{"formula": "subsurface interstitial N under the Si/Ti-terminated C54-TiSi2(131) surface", "case": "axes a < b < c, the most weakly bound atom of an adsorbed layer of 5.4 N atoms/nm² (4 per cell), with the others left on the surface, most stable site up to 2.15 Å deep", "xc": "rev-vdW-DF2", "remark": "metastable, as a structure with a displaced host atom lies lower", "largest N-induced displacement of a host atom (all N atoms in the cell combined) [angstrom]": 0.73, "host-lattice strain energy per cell due to all N atoms [eV]": 1.77}
{"formula": "wurtzite GaN", "sg": "P63mc", "case": "Mn on Ga's site next to a vacancy of Ga, charge 0, spin 5/2, about Cs symmetry, nucleus: Ga with 4 N at 1.93 to 1.95 Å, 3.21 Å from the atom with the most spin, mean of 2 alike", "xc": "r2SCAN on HSE06 geometries", "remark": "may be spin-contaminated", "nuclear quadrupole coupling constant (NQCC) of gallium-69 [MHz]": 3.22, "∫(ρ↑ − ρ↓) dV over the atom's Voronoi cell [electrons]": 0.013}